DFT results

When Si-Si bond hydrolysis (Si cluster model: Si(SiH3)(OH)2-SiH3, assisting base: ethylenediamine, solvent: water) (extra explicit waters: 3, etchant: 1 M, mechanism: associative) is calculated with ωB97M-V/SMD//B3LYP-D4 (remark: this method missed its lab check), the reactant complex (RC) electronic energy relative to infinitely separated reactants is -60.5 kJ/mol, the electronic energy of the first saddle point (Si–O bond making with 2 H transfers) relative to the separated-reactant asymptote is -17.3 kJ/mol, the relative electronic energy of the first intermediate (adduct, separated reactants = 0) is -42.9 kJ/mol, the electronic energy of TS2 (Si–Si bond cleavage) relative to separated reactants is -37.6 kJ/mol, the INT2 electronic energy relative to infinitely separated reactants (bond broken, new substituent on the central atom) is -56.7 kJ/mol and the electronic energy of the third saddle point (H transfer) relative to the separated-reactant limit is -51.9 kJ/mol.